| Compound | Space group | Case | Functional | Average DOS within approximately ±0.4 eV of the Fermi level [states/eV per atom] |
|---|---|---|---|---|
| BaScO₃ | No. 221 | indium substitutional on scandium, 1 of 8 replaced | HSE06 | 0.736 |
| ZrNbSn | No. 139 | - | r2SCAN | 0.560 |
| Cu3Zn | I4/mmm | Ni substituting for Cu (site 2 of 2), 1 in 24 | r²SCAN+rVV10 | 0.282 |
| ZrTi₂C₃ | No. 139 | silicon substitutional on carbon (next to 2 Ti and 4 Zr), 1 of 15 replaced | HSE06 | 0.114 |